Calculated properties

When an aluminum substitutional on scandium adjacent to an aluminum substitutional on scandium in C-type O3Sc2 (charge +1, C1 symmetry) is calculated with RPBE at r²SCAN's lattice, the average distance to 3 neighbouring O atoms from the defect Al whose closest O is nearer is 1.893 Å and the mean bond length d_Al–O over 5 bonds of the defect Al whose shortest bond to O is the longer of the two is 1.955 Å.
When the decomposition of Al(CH3)2Cl* to Al(CH3)Cl* + CH3* on the (110) face of CoAl terminated by both aluminum and cobalt and carrying 14.3 Al adatoms per square nanometer (0.91 nm² cell) is calculated with harmonic transition-state theory on r²SCAN+rVV10//rev-vdW-DF2 (remark: the same calculation in rev-vdW-DF2 missed its lab check on clean surfaces' barriers; it may split as it lands; the slab's lower magnetic state isn't used; may be too fast, as any rise to the separated fragments isn't counted), the log10(k_f/s⁻¹) at 200 °C is 11.9, the log10(k_f/s⁻¹) at 300 °C is 12.1 and the log10(k_f/s⁻¹) at 400 °C is 12.3.